Formula	Case	Functional	Remark	Result
Si vacancy with added H near the interface of pseudomorphic Si0.75Ge0.25 on Si(001)	located in Si, interface 1 at a distance of 3.4 Å	r2SCAN	one site in one model; the same calculation in HSE06 missed its lab check	transition level above valence band of Si0.75Ge0.25 (0/-1) 0.31 eV
Si vacancy close to the SiO₂/strained Si₀.₇₅Ge₀.₂₅(110) interface (in-plane lattice constant of Si)	depth in Si₀.₇₅Ge₀.₂₅ = 6.7 Å relative to interface 1, first-shell neighbours 2×Ge, 2×Si	HSE06	one site in one model; this method missed its lab check	transition level above valence band of Si0.75Ge0.25 (0/-1) 0.55 eV; transition level below conduction band of Si0.75Ge0.25 (0/-1) 0.35 eV; transition level above valence band of amorphous SiO2 (0/-1) 4.37 eV; transition level below conduction band of amorphous SiO2 (0/-1) 3.10 eV; transition level above valence band of Si0.75Ge0.25 (-1/-2) 0.82 eV; transition level below conduction band of Si0.75Ge0.25 (-1/-2) 0.08 eV